First-principles data

A surface In atom (bonded to 5 O; 1.5 Å below the adsorbate-free surface's top heavy atom) beside the adsorbed product of the step O-H* + GaMe3 → O-GaMe2* + CH4 on hydroxylated cubic bixbyite In2O3(111) (3.4 bridging OH/nm²) (0.56 nm⁻² coverage) was studied in r²SCAN ΔSCF on r²SCAN+rVV10 geometries (remark: its lab check passed, but had no case like this; its calibration, in a metal, may not carry over; the product may have lower forms), where its In 3d5/2 core ionization energy (relative to the vacuum level of the surface with no adsorbate, calibrated using one experimental peak) equals 448.75 eV.